Computed values

1. clean W(110) surface, reaction AlEt3 → AlEt2* + Et* (AlEt3 = triethylaluminium) at a full inhibitor layer of (dimethylamino)trimethylsilane (bound by SiMe3(NMe2) → SiC5H14N* + ½ H2; 2.0 per nm²), less one molecule per cell,, in-plane cell area 1.48 nm²: r²SCAN+rVV10 reacting Al-C distance at the transition state 2.66 Å, reacting Al-W distance at the transition state 2.70 Å, reacting C-W distance at the transition state 2.27 Å